When the reaction ZrBr2* + F* + SiBr4(g) → ZrBr3* + SiFBr3(g) at a top Zr atom (originally bonded to 6 F) on β-ZrF₄ (-111) facet (lateral cell area of 1.80 nm²) is calculated with r2SCAN+rVV10 (remark: not checked against measurements; a state may be metastable), the reaction energy of the ligand's uptake is -0.06 eV.
We ran ωB97X-D3(BJ) on gaseous Ph⁻ (singlet, anion of: phenyl radical) and found that its ZPE correction is 2.333 eV.
We ran HSE06 (partly with r2SCAN force constants) + T-matrix and Boltzmann transport on a silver substitutional on silicon (Ag(Si)) in zinc blende silicon carbide (neutral defect with 3 unpaired electrons, concentration 1 × 10²⁰ cm⁻³, T = 300 K, RTA) (remark: the same calculation in r2SCAN missed its lab check; leaves out scattering by the defect's spin or reorientation; may not be converged in the phonon mesh; from a small supercell, whose images affect the defect strongly) and found that its frequency at which the cumulative κL reaches 50% of its total is 2.8 THz and its phonon MFP at 50% thermal conductivity accumulation is 340 nm.
We ran binary-encounter-Bethe (BEB) theory on Hartree-Fock orbitals with an ωB97M-V threshold on gaseous TiCl(OEt) (name: chloro(ethoxo)titanium) (remark: not checked against measurements; Hartree-Fock's electronic state may differ from DFT's) and found that its 50 eV total electron ionisation (EI) cross-section is 12.6 Å², its 70 eV total electron ionisation (EI) cross-section is 13.4 Å², its 100 eV total electron ionisation (EI) cross-section is 13.2 Å², its 200 eV total electron ionisation (EI) cross-section is 10.7 Å², its 500 eV total electron ionisation (EI) cross-section is 6.38 Å² and its 1000 eV total electron ionisation (EI) cross-section is 3.90 Å².